DFT results

Formula & Space group & System & Method & Onset of strong absorption (10 per μm) [eV] & Reflectance at 589 nm [%] & Refractive index at 589 nm & Extinction coefficient at 589 nm & Refractive index at 193 nm & Extinction coefficient at 193 nm \\
\hline
Pb6SiO8 & No. 216 & using the Sn6SiO8 cell parameters & GGA-PBEsol & 2.881 & 22.51 & 2.805 & 0.007 & 1.546 & 1.422 \\
potassium bismuth sulfide & No. 164 & - & revPBE0 & 3.581 & 21.98 & 2.765 & 0.000 & 1.202 & 3.365 \\